r2SCAN+rVV10 predicts that the added Al atom (originally bonded to 5 F) carrying 3 CF3COO (the surface has 3 F fewer) on α-AlF3(01-12) with an added AlF3 monomer (1.92 nm² cell) (remark: a state may be metastable) has a q_Bader(Al) of 2.63 e, a total Bader charge on the ligands of -2.61 e, an outward displacement of the Al atom of 1.00 Å, a d_min(Al–surface) of 1.80 Å and a remaining surface coordination of the Al atom, ligands excluded of 1.